First-principles data

DFT (PBEsol) predicts that a (110) slab of cubic WSnO4 has a surface energy of 0.25 J/m².